compound	system	method	saddle-point distance R(H···N) of the bond formed in the reaction [Å]	saddle-point distance R(Si···O) of the bond formed in the reaction [Å]	TS bond length of the scissile O-H bond [Å]	TS bond length of the scissile Si-N bond [Å]
α-cristobalite SiO2(101) with 4.9 single silanols per nm²	reaction Ge-O-H* + SiMe3(NMe2) → Ge-O-SiMe3* + HNMe2 (next cycle's ligand exchange; following O-H* + GeCl4 → O-GeCl3* + HCl and then O-GeCl3* + H2O → O-GeCl2(OH)* + HCl and then O-GeCl2(OH)* + H2O → O-GeCl(OH)2* + HCl and then O-GeCl(OH)2* + H2O → O-Ge(OH)3* + HCl; the grafted Ge is bonded to one O of the surface), 1.63 nm² cell	r²SCAN+rVV10	1.03	2.19	1.85	1.93